First-principles data

With HSE06 hybrid DFT, we obtain for Ga3AlSb2As2 (Fmm2, No. 42) a polycrystalline longitudinal sound velocity of 4.765 km s⁻¹, a transverse wave speed c_T in a polycrystalline solid of 2.793 km s⁻¹ and a Θ_D (elastic) of 311.6 K.